| compound | symmetry | functional | modulus of the iridium nuclear quadrupole coupling e²Qq/h [MHz] | highest Ir NQR frequency [MHz] |
|---|---|---|---|---|
| SrIrAl2 | Cmcm | DFT-r2SCAN | 403 | 202 |
| La2IrZn7 | P-4m2 | DFT-r2SCAN | 68.7 | 34.4 |